formula; symmetry; case; theory; surface formation energy [J m-2]
MnFe3Si4; R3; (01-12) surface; r²SCAN; 1.91
AgSbTe2; R-3m; (10-14) surface; r²SCAN; 0.24